Q: What does r2SCAN+rVV10 give for a surface Si atom (bonded to Si and 4 Ti, and to Zr of the adsorbate; level with the adsorbate-free surface's top heavy atom; one of 2 alike) beside reacted ZrCp(NMe2)3 (split into C9H17N2Zr (on Si and Ti) and C2H6N (on Ti)) on bare C54-TiSi2(001) (coverage 0.64 per nm²) (remark: the thin slab distorts; the surface is metastable, as it has a lower form; other products may be lower)?
A: The internuclear distance of the silicon-silicon bond is 2.53 Å, the shortest Si–Ti bond length is 2.60 Å, the max. Si-Ti bond distance is 2.89 Å and the Si–Zr bond length to the adsorbate is 2.87 Å.